Computed values

Q: What does HSEsol give for Tl3Ag7Zn16Al6Te32 (Cm) (ISPIN = 1)?
A: The E_form is -0.46 eV/atom.

Task: estimate the r2SCANh result for Cs6AlSb3 (P63/mmc).
Answer: total magnetic moment per atom 0.00 Bohr magnetons per atom

Task: estimate the r²SCAN result for Ti2TaCN2 (P4/nmm).
Answer: total magnetic moment per atom 0.00 Bohr magnetons per atom

Q: What does HSEsol give for Cu11Hg6ZnSn5BTe24 (P1)?
A: The crystal density is 6.79 g/cc.

Q: What does r²SCAN give for the (101) surface of YZr2VO8 (I-4)?
A: The surface energy σ is 1.33 J/m².

Q: What does r²SCAN give for Zr3Os2Cd2 (I4/mmm)?
A: The crystal density is 10.78 g/cc, the decomposition energy (negative if stable) is 34 meV per atom, the atomisation energy per atom is 5.45 eV/atom and the total density of states (TDOS) at EF is 0.60 per eV per atom.

Q: What does HSE06, as a correction to r2SCAN+rVV10 give for the In3O2(OH)4F (001) surface (P21)?
A: The ionization potential from the HSE06 hybrid functional is 8.71 eV and the EA (HSE06, most stable surface) is 5.56 eV.

Task: estimate the SCAN result for copper zinc silicon selenide (P-42m).
Answer: volume per atom 20.9 Å3/atom